Simulation summary

ordered Hf₀.₅Zr₀.₅O₂ (space group #4), point defect Ta_Hf, alloy with an ordered atomic arrangement by HSE06 hybrid DFT (remark: spin-orbit coupling matters here, and is left out; less sure for a partly filled d or f shell; an unsure finite-size correction; a charge may not be stable; the carriers may be the host's own; the host's gap may be too narrow; this method missed its lab check) -> transition level above valence band (-4/-5) 5.43 eV, transition level below conduction band (-4/-5) 0.31 eV